Calculated properties

Ti3InB [Pm-3m] by r2SCAN -> absolute value of eQV_zz/h at the indium nucleus 3.11 MHz, highest pure quadrupole resonance frequency of indium 0.519 MHz, main component V_zz of the EFG tensor at B -0.03 ×10²¹ V/m²